Simulation summary

| Crystal | Space group | Method | Remark | Highest zone-center phonon frequency [cm-1] |
|---|---|---|---|---|
| LaYZn2In2 | P-3m1, No. 164 | DFT (r2SCAN) | without LO-TO splitting | 187 |